[DFT-r2SCAN] cubic NiRh2O4 (remark: not the ground state): calculated energy gap = 0.00 eV